Simulation summary

* gaseous Ru(N2)⁻, doublet, anion of: (dinitrogen)ruthenium: ωB97X-D3(BJ) zero-point vibrational energy (ZPVE) 0.208 eV
* gaseous TeOBr2⁺, doublet, cation of: dibromooxotellurium: ωB97X-D3(BJ) zero-point vibrational energy (ZPVE) 0.101 eV
* gaseous SiPhF3⁺, doublet, cation of: trifluoro(phenyl)silane: ωB97X-D3(BJ) zero-point vibrational energy (ZPVE) 2.680 eV
* gaseous Al(iBu)2⁺, singlet, cation of: diisobutylaluminium: ωB97X-D3(BJ) zero-point vibrational energy (ZPVE) 6.636 eV